Computed values

compound, symmetry, method, result
trigonal Ce2CmO6, No. 164, DFT-r2SCAN, magnitude of the Cm spin magnetic moment with spin-orbit coupling 5.60 μ_B; net spin moment with SOC 5.81 μB per formula unit
Ca2MnWO6, R3, r2SCAN+U, absolute local spin moment on Mn including SOC 4.13 μ_B
monoclinic CoCeTlS3, No. 11, r2SCAN+rVV10, absolute local spin moment on Ce including SOC 0.05 μ_B; absolute local spin moment on Co including SOC 1.88 μ_B
monoclinic VSn2F8, No. 12, r2SCAN+U+rVV10, absolute local spin moment on V including SOC 0.77 μ_B; net spin moment with SOC 1.00 μB per formula unit
tetragonal Sn4ZnV, No. 124, DFT-r2SCAN, absolute local spin moment on V including SOC 1.65 μ_B
AgOs(PO4)2, C2/m, DFT-r2SCAN, absolute local spin moment on Os including SOC 1.21 μ_B
rhombohedral Co2PbRbBr8, No. 148, r2SCAN+U+rVV10, absolute local spin moment on Co including SOC 2.57 μ_B
Fr2PaPo3, C2/m, r2SCAN+rVV10, absolute local spin moment on Pa including SOC 1.05 μ_B